compound  symmetry  system  theory  remark  result
TiAl₃N₄ (titanium aluminum nitride)  Pm-3m  -  TASK  -  reflectance at 589 nm 10.63 %; n at 589 nm 0.544; k at 589 nm 0.224; n at 193 nm 2.733; k at 193 nm 1.024
Mg2Y3  P4/mmm  -  revTPSS  -  reflectance at 589 nm 56.24 %; n at 589 nm 2.583; k at 589 nm 3.282; k at 193 nm 1.980
CoRu₃Cu₄ intermetallic  P4mm  -  PBEsol  -  reflectance at 589 nm 70.51 %; n at 589 nm 3.469; n at 193 nm 1.049
Ti4RuAu  P4/mmm  +3.6% uniaxial strain along [001]  MS-PBEl  -  reflectance at 589 nm 58.06 %; n at 589 nm 3.710; k at 589 nm 3.633; n at 193 nm 1.129; k at 193 nm 2.353
Sn₃O (tin oxide)  P4/mmm  -  r2SCAN  -  reflectance at 589 nm 66.01 %; n at 589 nm 2.442; k at 589 nm 4.111; n at 193 nm 0.759; k at 193 nm 1.739
Lu₃ScSb₄ (lutetium scandium antimonide)  Pm-3m  -  rMS-RPBEl  -  reflectance at 589 nm 44.51 %; n at 589 nm 3.721; n at 193 nm 1.493; k at 193 nm 2.080
PbGe₂Si₅  Pmm2  P = 2 GPa  PBEsol  -  reflectance at 589 nm 47.12 %; n at 589 nm 5.081; n at 193 nm 0.738; k at 193 nm 2.532
Zn2N  P42/mnm  -  r2SCAN  -  reflectance at 589 nm 17.21 %; n at 193 nm 1.843
Hf4N2AsS  P-6m2  on the lattice of Hf4C2AsS  PBEsol  -  reflectance at 589 nm 53.64 %; n at 589 nm 2.997; k at 589 nm 3.144; n at 193 nm 2.162; k at 193 nm 1.612
ZnCu₃O₄ (zinc copper oxide)  Pm-3n  -  BEEF-vdW  -  reflectance at 589 nm 25.32 %; n at 589 nm 1.991; k at 589 nm 1.311; n at 193 nm 1.505; k at 193 nm 1.300
inverse perovskite Sc₃InN  -  +0.5% [001] uniaxial strain  AM05  -  reflectance at 589 nm 52.60 %; n at 589 nm 4.162; k at 589 nm 2.911; n at 193 nm 1.127; k at 193 nm 2.037
AgAuS₂ (silver gold sulfide)  C2/m  +0.75% equibiaxial strain in (010)  rev-vdW-DF2  -  reflectance at 589 nm 45.89 %; n at 589 nm 2.682; k at 589 nm 2.504; n at 193 nm 1.504; k at 193 nm 1.892
Ba₂BiTaO₆ (barium bismuth tantalum oxide)  C2/m  -  G0W0+BSE  -  reflectance at 589 nm 16.74 %; n at 589 nm 2.385
Pb₂H₃I  P-3m1  -  LDA  -  reflectance at 589 nm 39.11 %; n at 589 nm 4.027; k at 589 nm 1.087; n at 193 nm 0.965; k at 193 nm 1.607
SnCdSSe  P2/m  -1.6% equibiaxial strain in (001)  PBEsol  -  reflectance at 589 nm 41.98 %; n at 589 nm 3.721; n at 193 nm 1.005; k at 193 nm 1.894
CuPtO₃ (copper platinum oxide)  Cmmm  -  PBEsol  -  reflectance at 589 nm 37.60 %; n at 589 nm 3.009; k at 589 nm 1.794; n at 193 nm 1.972; k at 193 nm 1.395
Y4Si3  I-43d  at 1.5 GPa  PBEsol  -  reflectance at 589 nm 47.71 %; n at 589 nm 2.547; k at 589 nm 2.627; n at 193 nm 1.601; k at 193 nm 2.314
Ta₃Ni₅ intermetallic  Cmmm  -  PBEsol  -  reflectance at 589 nm 59.94 %; n at 589 nm 3.752; k at 589 nm 3.858; n at 193 nm 1.246; k at 193 nm 2.642
InSbSeTe₂  R3m  P = 8 GPa  TPSS  -  reflectance at 589 nm 60.06 %; n at 589 nm 4.714; k at 589 nm 3.815; n at 193 nm 1.411; k at 193 nm 2.054
Hf3NbC2Si2  P3m1  -  EV93  -  reflectance at 589 nm 49.05 %; n at 589 nm 3.433; k at 589 nm 2.702; n at 193 nm 2.031; k at 193 nm 2.249
Zr3In  P63/mmc  on the lattice of Ti3In  PBEsol  -  reflectance at 589 nm 61.00 %; n at 589 nm 3.093; k at 589 nm 3.869; n at 193 nm 1.484; k at 193 nm 1.943
Pd₅ZnBi intermetallic  P4/mmm  +1% equibiaxial strain in (001)  PBEsol  -  reflectance at 589 nm 66.04 %; n at 589 nm 2.477; k at 589 nm 4.134; n at 193 nm 1.231; k at 193 nm 1.615
Sn6S2PoTe3  C2/m  +2.25% uniaxial strain along [010], other dimensions held  r2SCAN  -  reflectance at 589 nm 65.24 %; n at 589 nm 4.146; k at 589 nm 4.608; n at 193 nm 1.231; k at 193 nm 1.479
Mo2FeB2  P4/mbm  +1.6% biaxial strain in the (110) plane  r2SCAN  -  reflectance at 589 nm 56.25 %; n at 589 nm 3.332; k at 589 nm 3.420; n at 193 nm 1.904; k at 193 nm 2.592
Mg₃Lu₄Ga intermetallic  P4/mmm  -  LDA  -  reflectance at 589 nm 57.37 %; n at 589 nm 2.360; k at 589 nm 3.295; n at 193 nm 0.948; k at 193 nm 2.131
IrB2  Pmmn  -  TASK  -  reflectance at 589 nm 54.17 %; n at 589 nm 2.665; k at 589 nm 3.135; n at 193 nm 2.173; k at 193 nm 1.721
MoRu₄Cu intermetallic  I422  -  PBEsol  -  reflectance at 589 nm 65.59 %; n at 589 nm 4.508; k at 589 nm 4.698; n at 193 nm 0.920; k at 193 nm 2.594
Mg₅La intermetallic  P4/mmm  -  optPBE-vdW  -  reflectance at 589 nm 77.48 %; n at 589 nm 1.696; k at 589 nm 4.781; n at 193 nm 0.280; k at 193 nm 1.379
TaNbPd  P4/nmm  -  PBEsol  -  reflectance at 589 nm 58.90 %; n at 589 nm 3.842; k at 589 nm 3.735; n at 193 nm 1.152; k at 193 nm 2.736
Rb₂GeClBr₃  Immm  -  HSE06  doubtful  reflectance at 589 nm 19.44 %; k at 589 nm 0.104
Hf₄ZrRh intermetallic  P4/mmm  -0.5% [001] uniaxial strain  PBEsol  -  reflectance at 589 nm 54.99 %; n at 589 nm 3.195; k at 589 nm 3.286; n at 193 nm 1.337; k at 193 nm 2.348
TiPdGe (titanium palladium germanide)  Pnma  -1% equibiaxial strain in (100)  r2SCAN  -  reflectance at 589 nm 54.90 %; n at 589 nm 3.299; k at 589 nm 3.283; n at 193 nm 1.646; k at 193 nm 1.951